Calculated properties

compound, symmetry, case, method, result
LiMgBN2, I-4m2, "(100) surface, 11.3 Å film", HSE06, mean nearest-neighbour distance 1.613 angstrom; film thickness t from the outermost nuclear positions 9.535 angstrom; minimum interatomic distance 1.316 angstrom
CaNb2O6 (010) surface, "C2/m, #12", 3.8 Å film, HSE06, mean nearest-neighbour distance 1.870 angstrom; film thickness t from the outermost nuclear positions 2.761 angstrom; minimum interatomic distance 1.777 angstrom
Ca2ZnNAs (010) surface, "P2_1/m, #11", 7.6 Å film, HSE06, mean nearest-neighbour distance 2.158 angstrom; film thickness t from the outermost nuclear positions 6.836 angstrom; minimum interatomic distance 1.824 angstrom
EuCd2Sb2 (0001) surface, "P-3m1, #164", 22.3 Å film, PBEsol, mean nearest-neighbour distance 2.906 angstrom; film thickness t from the outermost nuclear positions 19.62 angstrom; minimum interatomic distance 2.748 angstrom
TiTaMoRh (110) surface, "F-43m, #216", 4.4 Å film, r2SCAN, mean nearest-neighbour distance 2.563 angstrom; film thickness t from the outermost nuclear positions 2.082 angstrom; minimum interatomic distance 2.556 angstrom
Li2AgAsS4 (100) surface, "I-42m, #121", 5.5 Å film, HSE06, mean nearest-neighbour distance 2.229 angstrom; film thickness t from the outermost nuclear positions 5.359 angstrom; minimum interatomic distance 2.104 angstrom
Sc6Ag5Sn, -, "(001)-oriented film, about 7 Å thick ({110} on the underlying cubic axes), with Cd for the outermost Ag", PBEsol, mean nearest-neighbour distance 2.941 angstrom; z_max − z_min of the atomic positions 5.131 angstrom; shortest interatomic distance between a substituted site and the remainder of the film 2.935 angstrom
Mg2YAs2 (11-20) surface, "P-3m1, #164", 10.7 Å film, r2SCAN, mean nearest-neighbour distance 2.677 angstrom; film thickness t from the outermost nuclear positions 8.850 angstrom; minimum interatomic distance 2.580 angstrom